With rev-vdW-DF2//r2SCAN+rVV10, we obtain for the reaction [C3H7O]* + Ru(tmm)(CO)3 → [C3H7O]Ru(tmm)(CO)2* + CO (Ru(tmm)(CO)3 = tricarbonyl(trimethylenemethane)ruthenium) at a full inhibitor layer of isopropanol (bound by iPrOH → C3H7O* + ½ H2; 5.0 per nm²) on bare (100) face of TiN (1.78 nm² of surface per supercell) (remark: not checked against measurements; from a constrained structure, not a true saddle) a transition-state energy (relative to the separated reactants) of 5.85 eV. Calculations on the reaction O-H* + Hf(NMe2)4 → O-Hf(NMe2)3* + HNMe2 (Hf(NMe2)4 = tetrakis(dimethylamido)hafnium) at a full inhibitor layer of isopropanol (bound by iPrOH + OH* → C3H7O* + H2O; 5.0 per nm²), less one molecule per cell, on a-HfO2 with a surface OH coverage of 6.7 per nm² (1.19 nm² of surface per supercell) with r2SCAN+rVV10 (remark: one patch of a glass that a learned potential made) yield a reacting H-N distance at the transition state of 1.35 Å, a reacting Hf-O distance at the transition state of 2.26 Å, a reacting O-H distance at the transition state of 1.16 Å and a reacting Hf-N distance at the transition state of 2.26 Å. Calculations on the reaction Hf(NMe2)4 → C8H23HfN4* + H* (by C-H scission, on the surface's metal atoms; Hf(NMe2)4 = tetrakis(dimethylamido)hafnium) at a full inhibitor layer of (dimethylamino)trimethylsilane (bound by SiMe3(NMe2) → SiC3H9* + C2H6N*; 1.1 per nm²) on O-precovered Ru(0001) (θ = 0.25 ML, hcp hollows, 2×2 structure) (1.76 nm² periodic slab, gas held at 10 Pa) with transition-state theory on r2SCAN+rVV10 (remark: not checked against measurements; the inhibitors move aside, over an unknown barrier; with estimated vibrations) yield a log10 of the prefactor of the reaction from the adsorbed state in s⁻¹ (250 °C) of 9.7 and a log10 of the rate constant of the reaction from the adsorbed state in s⁻¹ (250 °C) of 1.0.